Computed values

ZrAuGaSn in Pmmm, neutral Ga-on-Au antisite, 32-atom cell by DFT-HSE06 => N(E) within ~0.4 eV of EF 0.342 states/eV per atom
In2GaAl2As5 in Imm2, (010) surface, 4.1 Å film by DFT-HSE06 => IP 5.7 eV
monoclinic Al5GaIn2As8 in Pm, zinc dopant on an aluminum site (site 5 of 5), 1 of 10 replaced by DFT (LDA) (remark: doubtful: it includes the strain energy of another functional's geometry) => substitution energy E_sub 1.4 eV
FeRhNi6 in P4/mmm, Co substituting for Fe, 1 in 4 by DFT-PBEsol => lattice constant a 5.002 Å, c-axis length 3.509 Å, average bond length at the dopant site (12 nearest neighbors) 2.473 Å, per-atom volume change ΔV/V0 -0.245 %
rhombohedral IrTi3Zr2 in R-3m, vanadium dopant on a titanium site, 1 of 12 replaced by PET-OMat-S (machine-learned potential) => substitution energy E_sub 0.1 eV
Be12Nb in I4/mmm, neutral Be vacancy (12-fold site), 52-atom cell by DFT-r2SCAN => mean outward displacement of first-shell atoms from the defect site 0.007 Å, maximum atomic displacement in the host lattice 0.084 Å
Ba2In5Ga3 in P-4m2, neutral Ga vacancy (4-fold site), 30-atom cell by DFT-r2SCAN => mean outward displacement of first-shell atoms from the defect site 0.206 Å, maximum atomic displacement in the host lattice 0.248 Å
Ba3SrTa2O9 in P-3m1, Ni substituting for Ta, 1 in 4 by DFT-HSE06 (remark: doubtful) => calculated largest energy gap near the Fermi level 2.419 eV
HfSe3 in P21/m, Ce substituting for Hf, 1 in 8 by r2SCAN+D3(BJ) => substitution energy E_sub -0.8 eV
orthorhombic BaSrCdPBi(100) in Cmc2_1, 4.6 Å thick film by DFT-PBEsol => CBM depth below vacuum 2.9 eV
tetragonal CdK2GeO4 in I-4, gallium dopant on a germanium site, 1 of 4 replaced by DFT-r2SCAN => net spin magnetic moment per cell 1 μB, largest local spin magnetic moment μ_spin 0.152 μB
hexagonal SnIrNp in P-62m by MS-PBEl => N(E) within ~0.4 eV of EF 1.008 states/eV per atom, spin polarization around the Fermi energy 69.39 %, largest local spin magnetic moment μ_spin 3.247 μB
monoclinic Na2Sb2SeS3 in Pm by CAM-B3LYP => 50th-percentile optical transition energy 6.884 eV
orthorhombic ZnCs2Si in Cmcm, silver dopant on a zinc site, 1 of 8 replaced by DFT-HSE06 => calculated largest energy gap near the Fermi level 0.965 eV, calculated energy of the lowest unoccupied state relative to the highest occupied state 0.000 eV
orthorhombic ErMnO3 (erbium manganite) in Pnma, (001) slab, 5.2 Å thick film by DFT-HSE06 => net spin moment 1.4 μ_B/atom
rhombohedral Fe2BaB2O7 in R32, nitrogen dopant on an oxygen site (2-fold site), 1 of 28 replaced by DFT-r2SCAN (remark: not the ground state) => largest local spin magnetic moment μ_spin 3.848 μB